First-principles data

Formula & Symmetry & Case & Functional & Remark & Result \\
\hline
ordered Hg$_{0.25}$Zn$_{0.75}$Se$_{0.25}$Te$_{0.75}$ & Pmm2 & [100]–[010] shear strain: +3.38% & HSE06 & - & lowest optical phonon frequency at Γ (imaginary shown as negative) 30.75 cm^-1 \\
TiPt$_{5}$ & Cmmm & - & HSE06 & - & lowest optical phonon frequency at Γ (imaginary shown as negative) 95.11 cm^-1 \\
ordered TiPdGe$_{0.5}$Si$_{0.5}$ & R3m & - & r²SCAN & - & harmonic mean of the directional hole effective masses 0.824 m_0 \\
SrAgZnAl$_{2}$ & Imm2 & - & BLYP & doubtful: it includes the strain energy of another functional's geometry & formation enthalpy -0.32 eV/atom \\
RbPbTlBr$_{6}$ & P312 & -0.75% (11-20) biaxial strain & evGW0@r2SCAN & - & computed energy gap 3.60 eV \\
InSn & P4/mmm & external pressure of 3 GPa & MACE-MPA-0 (machine-learned potential) & doubtful: it relaxed to a cell whose proportions differ from the given one's by over 8% & cell volume per atom 25.7 Å^3/atom \\
Mg3Mn2HgTe6 & P3m1 & - & LDA+U & not the ground state & conduction-band effective mass 0.12 m_0 \\
Cu2SnSiO6 & Pmm2 & +0.75% shear strain between [100] and [010] & r²SCAN & not the ground state; doubtful: it relaxed to a cell whose proportions differ from the given one's by over 8% & total magnetic moment per atom 0.20 Bohr magnetons per atom \\